First-principles data

According to DFT (PBEsol), Pca2₁ ZrO2 with 6.25% Ge on the cation sites (film orientation (001), biaxial strain 0%, one Zr30Ge2O64 SQS, switching path: uniform, polar ↔ spacer layer swap) (remark: the same calculation in r2SCAN+rVV10 missed its lab check; real films switch at far lower fields) has an intrinsic coercive field for forward switching, from the steepest slope of the energy path of 5.9 MV/cm and an ideal coercive field from the steepest point of the switching energy profile, backward of 5.6 MV/cm. According to CCSD(T)//ωB97X-D3(BJ), the appearance of Br⁺ from gaseous TaOBr2 under electron impact (co-products: TaOBr + 2 e⁻) (remark: not checked against measurements; a ground state's spin is unsure) has a thermodynamic energy threshold E_thr at 0 K of 16.27 eV.